compound  symmetry  functional  anisotropy constant K [MJ/m³]  anisotropy energy E$_{ani}$ [meV per magnetic atom]
antifluorite K2ReCl6  Fm-3m  r²SCAN+SOC  0.23  0.33
CrNiPt$_{6}$ intermetallic  P4/mmm, tetragonal  r²SCAN+SOC  0.99  0.36